First-principles data

With HISS, we obtain for oxygen interstitial (O_i) in a-In-Ga-Zn-O with In:Ga:Zn = 10:1:1 (averaged over sites) (remark: a learned potential made the glass; not checked against measurements; it may sooner change its charge at most sites; a lower hop is often missed) a lowest single-hop barrier (charge -2, the spare oxide ion moves on) of 0.94 eV and a lowest single-hop barrier (charge 0, the O-O bond passes to another pair of O) of 1.84 eV.
Calculations on a C–C defect pair (C_N–C_N) in orthorhombic disilicon dinitride oxide (Cmc2₁) (charge 0, spin 1, about C1 symmetry, nucleus: Si with 1 O at 1.63 Å, 2 N at 1.72 to 1.73 Å and 1 C at 1.81 Å, 1.81 Å from the atom with the most spin) with r2SCAN on HSE06 geometries (remark: the isotropic part lacks core polarization) yield a ²⁹Si Fermi contact term of 17.5 MHz and an anisotropic ²⁹Si hyperfine constant b (A∥ = a + 2b) of 0.65 MHz.
With r2SCAN on HSE06 geometries, we obtain for a Pt atom occupying a Zr lattice site in monoclinic zirconia (charge -1, spin 1/2, about C1 symmetry, nucleus: O with 1 Pt at 2.12 Å and 3 Zr at 2.16 to 2.31 Å, 2.12 Å from the atom with the most spin) (remark: this charge is never the stable one; in a test radical the isotropic part was over 25% off the all-electron value) an isotropic ¹⁷O HFCC of -7.96 MHz and an electron–nuclear dipolar coupling constant T for ¹⁷O (A∥ = A_iso + 2T) of -2.28 MHz.
With r2SCAN with HSE06 band edges, we obtain for a Pd interstitial defect in zircon-type hafnium silicate (remark: a lower state may be missing; less sure for a partly filled d or f shell; an unsure finite-size correction; the host's gap may be too narrow) a (4+/3+) transition level above the valence band of 0.59 eV, a (4+/3+) transition level below the conduction band of 6.66 eV, a (3+/2+) triple donor level above the valence band of 1.32 eV and a (3+/2+) triple donor level below the conduction band of 5.92 eV.
Calculations on a bilayer of α-In2Se3-type Al2Te3 (fourfold side down) in AbBcA BcCaB stacking (bottom-up stacking notation, uppercase anions) with optB86b-vdW (remark: not checked against measurements; rough, as the gap is nearly or fully closed) yield an electrostatic potential jump from the vacuum below to the vacuum above of -2120.3 mV, an interlayer shear mode frequency in the rigid-layer approximation of 12.9 cm-1 and an interlayer breathing frequency ω_LB in the rigid-layer model of 20.9 cm-1.
With RPBE ΔSCF on r2SCAN+rVV10 geometries, we obtain for an O atom (in C2H3O; bonded to C, and to Pt of the surface) of reacted acetic acid (split into C2H3O (on O and Pt) and OH (on Pt)) on (2×2) phase of fcc-site O on Pt(111) at 1/4 ML coverage (adsorbate coverage of 0.94 per nm²) (remark: other products may be lower) an O 1s binding energy (referenced to the Fermi level, calibrated to one measured line) of 530.86 eV.
With transition-state theory with Eckart tunneling on PW6B95-D3(BJ)//ωB97X-D3(BJ), we obtain for the gas-phase reaction Sn(CH₃)₄ + HCOOH → Sn(HCOO)(CH₃)₃ + CH₄ (remark: the same calculation in ωB97M-V missed its lab check on rates) a decadic logarithm of the reaction rate constant in cm³ per molecule per second at 100 °C in the high-pressure limit of -28.1, a decadic logarithm of the reaction rate constant in cm³ per molecule per second at 200 °C in the high-pressure limit of -25.2, a decadic logarithm of the reaction rate constant in cm³ per molecule per second at 300 °C in the high-pressure limit of -23.2 and a decadic logarithm of the reaction rate constant in cm³ per molecule per second at 400 °C in the high-pressure limit of -21.8.
Calculations on the bimolecular gas-phase exchange TaH₂Cl₃ + AlH₃ → TaH₃Cl₂ + AlH₂Cl with ωB97X-D3(BJ) yield an interatomic distance R(Ta-H) of the newly created bond in the first product of 1.73 Å, a Mayer bond order (MBO) of the newly formed Ta–H bond in the first product of 0.95, a q_Ta (Hirshfeld, product 1) of 0.52 e, a length of the new aluminum–chlorine bond in the second reaction product of 2.10 Å, an Al-Cl Mayer BO (bond formed, product 2) of 1.18 and a partial atomic charge of aluminum in the second product (Hirshfeld method) of 0.52 e.
Calculations on a KNbO₃(001) thin-film capacitor (polar tetragonal P4mm phase) with Rh-terminated RhAl(001) electrodes at zero bias (short circuit) (16 cation planes thick, ending in NbO2 below and KO above, CsCl-type RhAl strained to fit the film, abrupt single-domain model, polarized toward the top interface, reached by spontaneous reversal from the opposite polarity, planes counted from the interface that the polarization points away from) with r2SCAN+rVV10 (remark: not checked against measurements; the electrode is strained by up to 5.6%) yield an out-of-plane polar displacement of cations relative to anions in cation layer 7 of 0.15 Å, an out-of-plane polar displacement of cations relative to anions in cation layer 8 of 0.09 Å, an out-of-plane polar displacement of cations relative to anions in cation layer 9 of 0.15 Å, an out-of-plane polar displacement of cations relative to anions in cation layer 10 of 0.09 Å, an out-of-plane polar displacement of cations relative to anions in cation layer 11 of 0.15 Å and an out-of-plane polar displacement of cations relative to anions in cation layer 12 of 0.09 Å.
Calculations on a Ga atom (bonded to 4 O; 3.85 Å from the defect) at an O vacancy with one H 3.9 Å away (charge -1; as H on metal; the missing O was bonded to 2 Ga and 1 Zn; the metals nearest to the vacant site are Zn at 1.2 Å, Ga at 1.8 Å, Ga at 2.2 Å, Zn at 3.1 Å and Zn at 3.6 Å) in amorphous In-Ga-Zn oxide (In:Ga:Zn = 1:3:2) with LAK on r2SCAN geometries (remark: such values missed their lab check; a learned potential made the glass; metals trap two of the electrons, and in HSE06 such forms are almost never as stable as charge +1; includes a lasting rearrangement of the glass) yield a gallium-71 quadrupolar coupling C_Q of -22.9 MHz.
Calculations on α-Ga₂O₃ (R-3c) containing 1.3×10²¹ cm⁻³ substitutional F on O sites (2.08% site fraction) (regularly spaced neutral dopants, constrained to the pristine r2SCAN cell, no SO coupling) with HSE06 on r2SCAN geometries (remark: this method missed its lab check) yield a theoretical change in the gap between the host-like VBM and CBM on doping of -0.180 eV.
With LAK on r2SCAN geometries, we obtain for an H atom (neighbours Zn at 1.75 Å (which has 3 O), In at 1.77 Å (4 O), Zn at 1.91 Å (4 O); nearest O at 2.44 and 2.64 Å) at an O vacancy holding one H (charge -1; as H on metal; the missing O was bonded to 1 In, 1 Ga and 2 Zn; nearest metals Zn at 1.3 Å, Ga at 1.9 Å, Zn at 1.9 Å, In at 2.6 Å and Ga at 3.2 Å) in a-InGaZnO₄ model prepared by cooling at 3 K/ps (remark: such values missed their lab check, which had only other elements; a learned potential made the glass; it may ionize in a larger cell; metals trap two of the electrons, and in HSE06 such forms are almost never as stable as charge +1) a quadrupolar coupling C_Q(²H) of 0.055 MHz and an electric-field-gradient (EFG) asymmetry η of 0.61.